First-principles data

With rev-vdW-DF2, we obtain for the reaction Rh(acac)(cod)* → Rh(cod)* + acac* on Rh(211) precovered with 1.1 acac per nm² (1.78 nm² cell, acac: acetylacetonate, cod: 1,5-cyclooctadiene) (remark: the barrier may be far too high, as the path may not begin at the reactant's lowest pose) a length of the breaking Rh-O bond in the transition state of 2.94 Å, a rigid-slab imaginary frequency at the first-order saddle point, given as a positive number of 37 cm⁻¹, a q_ads(TS), net Bader charge of -0.31 e and a ZPE correction to Ea,fwd of 0.04 eV.